First-principles data

Hf₂CN [C2/m] by PBEsol → minimum first-shell distance around C 2.221 Å, longest C bond length in the first coordination shell 2.298 Å